DFT results

Calculations on the barium platinum silicide BaPt2Si2 in C2/m, No. 12 with r2SCAN yield an electric field gradient Vzz at Pt of 24.5 ×10²¹ V/m² and an EFG asymmetry parameter η at the Pt site of 0.66.